Calculated properties

At the PBEsol level, orthorhombic Pb2SrSe3 [Immm, orthorhombic] shows a transverse elastic wave velocity in the polycrystal of 1.967 km s⁻¹ and a Debye temperature (elastic) of 212.2 K.
According to r²SCAN, Co4Cu3 [I4/mmm] (on the lattice of Co4Pt3) has a transverse elastic wave velocity in the polycrystal of 2.428 km s⁻¹ and a Debye temperature (elastic) of 342.9 K.
At the MACE-MPA-0 (machine-learned potential) level, triclinic ordered InSn0.5Ge0.5Te2 [P-1, triclinic] (P-1 ordering) shows a transverse elastic wave velocity in the polycrystal of 1.658 km s⁻¹ and a Debye temperature (elastic) of 176.8 K.
According to AM05, BaCuSO [Pmmm] has a transverse elastic wave velocity in the polycrystal of 2.156 km s⁻¹ and a Debye temperature (elastic) of 266.0 K.
At the PET-OMAD-S (machine-learned potential) level, orthorhombic GaTlLi2Se4 [Ama2, orthorhombic] shows a transverse elastic wave velocity in the polycrystal of 1.626 km s⁻¹ and a Debye temperature (elastic) of 185.8 K.
According to PBEsol, monoclinic CdLi2SiS2Se2 [C2, monoclinic] has a transverse elastic wave velocity in the polycrystal of 2.156 km s⁻¹ and a Debye temperature (elastic) of 258.0 K.
According to MACE-MPA-0 (machine-learned potential), V6TeSe [P-3] has a transverse elastic wave velocity in the polycrystal of 2.621 km s⁻¹ and a Debye temperature (elastic) of 364.1 K.
According to PBEsol, rhombohedral Ga4Ir2Mn [R-3m, rhombohedral] has a transverse elastic wave velocity in the polycrystal of 2.177 km s⁻¹ and a Debye temperature (elastic) of 296.7 K.
According to SevenNet-0 (machine-learned potential), monoclinic UCaSi4 [Cm, monoclinic] (remark: not the ground state) has a transverse elastic wave velocity in the polycrystal of 2.088 km s⁻¹ and a Debye temperature (elastic) of 261.3 K.
At the r²SCAN level, trigonal FeSb2O6 [P-31m, trigonal] shows a transverse elastic wave velocity in the polycrystal of 3.150 km s⁻¹ and a Debye temperature (elastic) of 461.2 K.
At the HSE12s level, tetragonal Al4In2YGd [P4/mmm, tetragonal] shows a transverse elastic wave velocity in the polycrystal of 3.050 km s⁻¹ and a Debye temperature (elastic) of 362.5 K.
At the PET-OMat-S (machine-learned potential) level, cubic AlCo2Mn [Pm-3m, cubic] shows a transverse elastic wave velocity in the polycrystal of 3.625 km s⁻¹ and a Debye temperature (elastic) of 531.9 K.